Calculated properties

According to RPBE//rev-vdW-DF2, the bimolecular surface reaction of MoF₅ and AlH₂ adsorbates to MoF₄ and AlH₂F adsorbates on the (110) face of molybdenum (remark: this method puts whole depositions too far uphill) has a reaction energy with each species adsorbed separately of -1.41 eV.
At the PBE0-D3(BJ)//ωB97X-D3(BJ) level, the fragmentation of an isolated SiH₂(NH₂)₂ molecule into SiH₂(NH₂)⁻ and NH₂ upon electron attachment (remark: not checked against measurements) shows a 0 K thermochemical limit for the reaction of 3.49 eV.
At the harmonic transition-state theory on optB88-vdW//rev-vdW-DF2 level, SiH₃N(CH₃)₂* → SiH₂N(CH₃)₂* + H* on O-precovered, Si-terminated tetragonal MoSi₂(112) (12.1 O/nm²) (cell cross-section 1.24 nm^2) (remark: the same calculation in rev-vdW-DF2 missed its lab check on clean surfaces' barriers; the layer has a lower arrangement that the search missed; the surface itself rearranges; may include a further rebuilding of the surface; any barrier to entering the layer is left out; may be too fast, as any rise to the separated fragments isn't counted) shows a log10(sr) at 300 °C, with sr the reactive sticking coefficient without blocking by the layer of -3.9.
At the rev-vdW-DF2 level, IrH(PF₃)₄/IrSi(011), Si-terminated, axes b < a < c shows a shortest Ir–Si bond length between adsorbate and surface of 2.55 Å, a shortest P–Si bond length between adsorbate and surface of 2.30 Å, a longest Ir-P bond length in the adsorbate of 2.44 Å, a longest F-P bond length in the adsorbate of 1.75 Å and an intra-adsorbate Ir–H bond length of 1.63 Å.
At the DLPNO-CCSD(T)/CBS//B3LYP-D4 plus ωB97M-V/SMD solvation level, Si-C bond breaking in the Si(OH)₂F-CH₂SiH₃ model cluster for SiC or SiCO (etch species: HF₂⁻, solvent: water) (with 3 extra explicit water molecules and 1 M etchant, via an associative route other than the lowest route identified) (remark: this method missed its lab check) shows a largest free energy barrier at 25 °C measured from the reactants or any preceding minimum of 147.1 kJ mol⁻¹.
At the RPBE//rev-vdW-DF2 level, the reaction Al(CH3CH(CH2)CH3)3* + Ni(tmeda)Cl2* → Al(CH3CH(CH2)CH3)3Cl* + Ni(tmeda)Cl* on Al/Ni-terminated NiAl(110) (tmeda: tetramethylethylenediamine) (remark: this method puts whole depositions too far uphill) shows a reaction energy with each species adsorbed separately of -0.63 eV.
According to rev-vdW-DF2, Nb₂F₅ (Im-3m) (remark: not checked against measurements; has imaginary modes; open d shells are described poorly without a U) has an enthalpy of formation at 298 K from solid Nb and F₂ gas at 1 bar (harmonic approximation) of -2.831 eV per atom.
At the r²SCAN+rVV10 with PBEsol's Born charges and ε∞ level, (Y, Ta) co-doped SrTiO₃ perovskite (1 Y and 1 Ta on Ti sites per 8 f.u.) (minimum-energy configuration among those sampled, fully optimized, P1 symmetry, a ≤ b ≤ c in pseudocubic notation, monodomain, clamped-cell response at 0 K) (remark: this method missed its lab check; seems to include a switch that may be irreversible; the cell is polar, so this may be a frozen ferroelectric's response; omits the quantum motion that keeps real SrTiO3 non-polar) shows a differential permittivity along b averaged over fields from −1 to +1 MV/cm of 218, a change in b-axis polarization from 0 to 1 MV/cm, for the stiffer sign of the field of 5.42 μC/cm2, a volumetric capacitive energy density at 1 MV cm⁻¹ along b, for the field sign giving the smaller induced polarization of 2.48 J/cm³, a b-axis polarization induced by a 1 MV/cm field of the softer polarity of 33.00 μC/cm2 and a stored energy density U under an electric field of 1 MV/cm in the more polarizable sense along b of 2.73 J/cm³.
At the RPBE level, the clean Ti-terminated TiN(111) surface with an adsorbed Rh_5 cluster (most stable configuration found, no reaction with the surface) (remark: the same calculation in r2SCAN+rVV10 missed its lab check; a larger cell may hold a lower, longer shape; the slab's magnetism may be an artefact) shows an energy per atom above the bulk-metal reference of -0.85 eV, an average binding energy per atom of the supported cluster, free-atom reference (positive = bound) of 5.84 eV and a splitting energy into 3-atom + 2-atom adsorbed clusters of 0.18 eV.
At the transition-state theory on HSE06-D3(BJ)//r²SCAN+rVV10 level, the reaction N-Si(SiCl3)Cl2* + NH3 → N-Si(SiCl3)Cl(NH2)* + HCl (co-reactant's ligand exchange; following N-H* + Si2Cl6 → N-Si(SiCl3)Cl2* + HCl; the grafted Si is bonded to one NH of the surface; SiCl3 = trichlorosilyl) on β-phase Si₃N₄(0001) with surface group densities of 6.0 nm⁻² (NH₂) and 6.0 nm⁻² (NH) (periodic surface cell, 1.50 nm²) (remark: r2SCAN+rVV10 missed its lab check on barriers; the products lie above the transition state; the saddle may be that of another motion) shows a common logarithm of the barrier-crossing frequency per free site, in s⁻¹, from the gas at 1 Torr and 100 °C of 0.0, a common logarithm of the barrier-crossing frequency per free site, in s⁻¹, from the gas at 1 Torr and 200 °C of 0.6, a common logarithm of the barrier-crossing frequency per free site, in s⁻¹, from the gas at 1 Torr and 300 °C of 1.0, a common logarithm of the barrier-crossing frequency per free site, in s⁻¹, from the gas at 1 Torr and 400 °C of 1.3, a common logarithm of the rate constant in s⁻¹ for the adsorbed reactant to cross the barrier at 100 °C of 5.8 and a common logarithm of the rate constant in s⁻¹ for the adsorbed reactant to cross the barrier at 200 °C of 7.6.
At the r²SCAN+rVV10 level, HfO₂ in the polar orthorhombic Pca2_1 structure with Gd replacing 12.5% and Si replacing 6.25% of the cations, charge-balanced by vacancies on 3.12% of the O sites (zero stress, single Hf₂₆Gd₄Si₂O₆₂ SQS, single domain, axis 1 ∥ long axis, axis 3 ∥ P (fluorite reference)) (remark: the polar phase is strongly distorted) shows a clamped-ion elastic stiffness constant c33 of 433 GPa.
At the HSE06 on r²SCAN geometries level, an H atom (neighbours Ga at 1.53 Å (which has 3 O); nearest O at 2.35 and 2.49 Å) at interstitial H (charge -1; as H on metal; nearest metals Ga at 1.5 Å, Ga at 2.5 Å, Zn at 2.8 Å, Ga at 3.3 Å and Ga at 3.4 Å) in InGaZnO₄ (amorphous, low density, 5.53 g/cm³) (remark: such values missed their lab check, which had only other elements; a learned potential made the glass; usually not the lowest form at this charge; includes a lasting rearrangement of the glass) shows a ²H quadrupolar coupling constant (C_Q) of 0.085 MHz and an EFG tensor asymmetry of 0.11.
At the ωB97M-V//ωB97X-D3(BJ) level, the gas-phase dissociative ionization e⁻ + Ru(allyl)Cl(CO)3 → Ru(allyl)Cl(CO)2 + CO⁺ + 2 e⁻ (remark: not checked against measurements) shows a 0 K thermochemical limit for the reaction of 15.67 eV.
According to ωB97M-V//ωB97X-D3(BJ), the reaction RhH(PF₃)₃(g) + e⁻ → Rh(PF₃)₃(g) + H⁻(g) (remark: not checked against measurements) has a 0 K thermochemical limit for the reaction of 2.41 eV.
According to r²SCAN, an added Sn atom in a-Ru₃₇Ta₃₇N₂₆ (starting positions at the largest voids, after relaxation, mean over sites) (remark: a learned potential made the glass) has a Bader partial charge of tin at rest, not at the saddle point of 0.03 e, a volume assigned to tin at rest by Bader partitioning of the charge density of 20.2 Å3, a Sn magmom, relaxed site of 0.0 Bohr magnetons and a separation of the tin atom from its closest neighbor in the relaxed state of 2.48 Å.
According to HISS, Fe on Si's site in diamond cubic Si (Fd-3m) (net spin 3 μB at charge +1 and 4 μB at charge 0) (remark: a lower electronic state was found; the spin is unsure; this method missed its lab check) has a charge-state transition level (+/0) referenced to the VBM of 0.16 eV and a charge-state transition level (+/0) under the CBM of 1.26 eV. Measurements on Si (Fd-3m) find a defect level above the valence band of 0.39 eV (for Fe, donor, deep) and a defect level below the conduction band of 0.75 eV (for Fe, donor, optical absorption or photoconductivity).
According to r²SCAN + T-matrix and Boltzmann transport, a Fe_Ga center in α-gallia (defect conc. 1E20/cm³, zero charge, 5 unpaired e⁻, directional avg.) (remark: this method missed its lab check; leaves out scattering by the defect's spin or reorientation) has a phonon thermal conductivity at 200 K of 28.0 W m⁻¹ K⁻¹, a phonon thermal conductivity at 400 K of 11.7 W m⁻¹ K⁻¹ and a phonon thermal conductivity at 600 K of 7.50 W m⁻¹ K⁻¹.
At the PBE0-D3(BJ)//ωB97X-D3(BJ) level, the gas-phase dissociation HfCp(NMe2) → HfCp + NMe2 (remark: not checked against measurements) shows a bond cleavage energy at 0 K of 3.77 eV.
According to RPBE//rev-vdW-DF2, SiF₂CH₃* on the Ni-terminated δ-Ni₂Si(100) surface (axes b < a < c) (remark: the same calculation in rev-vdW-DF2 missed its lab check) has an E_f (vs. CH₄(g), SiH₄(g), HF(g), H₂(g)) of -2.34 eV.
At the r²SCAN+rVV10 level, an F atom (in CHF2; bonded to C; one of 2 alike) of reacted CF2 (turned into CHF2 (with H from the slab, on Si)) on 4H-SiC(0001) slab with one H atom bonded to each top-layer Si atom (surface concentration Γ = 1.02 nm⁻²) (remark: other products may be lower) shows a F–C bond length of 1.38 Å and a height relative to the topmost heavy atom of the surface before adsorption of 2.5 Å.
According to self-consistent HSE06 on r²SCAN+rVV10 geometries, a ferroelectric Pca2_1 Hf₀.₅Zr₀.₅O₂(001) film sandwiched between Al(111) electrodes under short-circuit conditions (8 cation layers, ordered cation arrangement, fcc aluminum pseudomorphic to the film, single ferroelectric domain, abrupt junctions, P relative to centrosymmetric cubic fluorite) (remark: the same calculation in HSE06 missed its lab check; the electrode is strained by up to 6.9%; a hybrid is unreliable in the metal) has a Φn (P pointing away from the interface) of 1.79 eV, an electron Schottky barrier height with polarization pointing toward the interface of 1.81 eV, a p-type Schottky barrier with polarisation pointing away from the interface of 3.95 eV and a Φp (P pointing toward the interface) of 3.94 eV.
At the HSE06 ΔSCF on r²SCAN geometries level, F on O's site next to interstitial H in HfZrO4 (Pc) (polar orthorhombic phase, Hf and Zr in alternate (001) planes, charge 0, on the O site with 2 Zr at 2.04 to 2.16 Å and 1 Hf at 2.13 Å, atom: Zr with 6 O at 2.05 to 2.35 Å, 1 H at 2.06 Å and 1 F at 2.52 Å, 2.1 Å from the defect) (remark: such values missed their lab check, which had only other elements) shows a Zr 3d core-level binding energy shift from the defect-free crystal of -0.15 eV.
At the r²SCAN+rVV10 level, a shorted capacitor of tetragonal (P4mm) PbTiO3 (001) between SrO-ended SrMoO3(001) electrodes (17 cation planes thick, ending in TiO2, cubic perovskite SrMoO3 strained to fit the film, abrupt single-domain model, planes counted from the interface that the polarization points away from) (remark: not checked against measurements) shows a cation ⟨q_Bader⟩ in cation layer 7 of 2.31 e, a cation ⟨q_Bader⟩ in cation layer 8 of 1.43 e, a cation ⟨q_Bader⟩ in cation layer 9 of 2.31 e, a cation ⟨q_Bader⟩ in cation layer 10 of 1.43 e, a cation ⟨q_Bader⟩ in cation layer 11 of 2.30 e and a cation ⟨q_Bader⟩ in cation layer 12 of 1.43 e.
According to DFT-LDA, o-Hf₀.₅Zr₀.₅O₂ (Pbcn) (epitaxially strained to the (001) plane of the polar phase at -3% biaxial strain, in its own lowest-energy orientation, single Hf₁₆Zr₁₆O₆₄ SQS) (remark: not checked against measurements) has an energy above the polar Pca2_1 film of 78.0 meV per formula unit.
At the harmonic transition-state theory on RPBE//rev-vdW-DF2 level, CH₂N(ads) → HCN(ads) + H(ads) on NiSi(010) (Ni/Si termination, b < a < c) shows a log10(kf/s⁻¹) at 200 °C of 4.2, a log10(kf/s⁻¹) at 300 °C of 5.8, a log10(kf/s⁻¹) at 400 °C of 7.0 and a log10(k_rev/s⁻¹) at 300 °C, per site at unit coverages of 4.6.
According to r²SCAN, interstitial O in wurtzite ZnO (P63mc) (charge 0, C1 but nearly Cs symmetry, local vibrational mode: the 4th highest of 4, in a phonon gap) has a vibration angle of the defect's O atom with respect to the c-axis of 71 degrees.
According to r²SCAN, a vacancy of N in Si2N2O (Cmc21) (in its lowest form at each charge) (remark: the same atoms are lower as another defect; the supercell may bias an open shell's anisotropy; not checked against measurements) has a biaxial strain coefficient of the formation energy, (001) plane, tensile strain positive, charge state q = 0 of -42 meV/% and a strain coefficient of the formation energy for uniaxial stress along [100], tension positive, charge state q = 0 of 6 meV/%.
At the binary-encounter-Bethe (BEB) theory on Hartree-Fock orbitals with an ωB97M-V threshold level, gaseous RuBr(CO)2 (name: bromodicarbonylruthenium) (remark: not checked against measurements; Hartree-Fock's electronic state may differ from DFT's) shows a σ_max (total electron-impact ionization) of 13.6 Å² and an electron energy at the ionization cross section maximum of 80 eV.
At the CCSD(T)//ωB97X-D3(BJ) level, the gas-phase dissociative electron attachment e⁻ + SiCl2(OEt) → SiCl(OEt)⁻ + Cl (remark: not checked against measurements) shows a 0 K thermochemical limit for the reaction of 2.22 eV.
According to r²SCAN+rVV10, DMAC (AlMe2Cl) on bare TiC(100) (intact molecule, surface coverage 0.82 nm^-2) (remark: this method missed its lab check) has an adsorption energy relative to ½ [AlMe2Cl]2 of -1.37 eV.
At the PBEsol on rescaled r²SCAN geometries level, a free-standing 0.75 nm diameter [111] nanowire of Ta (Im-3m) (7 atoms per repeat, 300 K, current along the wire) (remark: not checked against measurements; functionals differ widely on its moments) shows a G_ball (ΔEF = -0.2 eV) of 4.13 G₀, a G_ball (ΔEF = -0.1 eV) of 6.61 G₀, a G_ball (ΔEF = +0.1 eV) of 9.12 G₀ and a G_ball (ΔEF = +0.2 eV) of 11.3 G₀.
According to RPBE + transition-state theory with a kT/h prefactor, O vacancy near the amorphous HfO₂/amorphous In₂O₃ interface (1.6 Å into the amorphous In2O3 from interface 2, total charge 0, reaction: the O vacancy + H2 → 2 H on its cations) (remark: one path at one site in one model; may include a change elsewhere in the stack; not checked against measurements) has a log10 k_−1 (k_−1 in s⁻¹, reverse step, ZPE-corrected) at 125 °C of 6.8 and a log10 k_−1 (k_−1 in s⁻¹, reverse step, ZPE-corrected) at 400 °C of 9.5.